Calculated properties

crystal; symmetry; case; functional; result
H2CuSeO5; P-1; F substituting for O (site 5 of 5), 1 in 20; DD-r2SCANH; "calculated gap between the highest occupied and lowest unoccupied levels 3.202 eV; total spin magnetic moment of the cell 3 μB; maximum site-projected spin moment 0.827 μB"
ordered Mg0.5Cd0.25Zn0.25Te; I-42m; substitutional indium on the cadmium site, 1 in 4; hybrid DFT (HSE06); calculated gap between the highest occupied and lowest unoccupied levels 0.000 eV
Cu2ZrSTe2; P-1; neutral zirconium on the copper site (next to 1 Cu, 2 S, 2 Te and 2 Zr), 24-atom cell; DFT-PBEsol; calculated gap between the highest occupied and lowest unoccupied levels 0.000 eV
Sb3Te2S; P-3m1; -; HSE06+D3(BJ); calculated gap between the highest occupied and lowest unoccupied levels 0.020 eV
kesterite Cu2ZnSnSe4; -; substitutional cadmium on the tin site, 1 in 4; hybrid DFT (HSE06); calculated gap between the highest occupied and lowest unoccupied levels 0.000 eV
Cu2ZnSiSe2Te2; C2; substitutional boron on the silicon site, 1 in 4; hybrid DFT (HSE06); calculated gap between the highest occupied and lowest unoccupied levels 0.000 eV
mercury zinc telluride (Hg5ZnTe6); Pmm2; substitutional gallium on the mercury site (site 1 of 3), 1 in 10; DFT-PBEsol; calculated gap between the highest occupied and lowest unoccupied levels 0.000 eV
Ga6As5Sb; P3m1; substitutional silicon on the gallium site (site 2 of 6), 1 in 18; DFT (r2SCAN); calculated gap between the highest occupied and lowest unoccupied levels 0.000 eV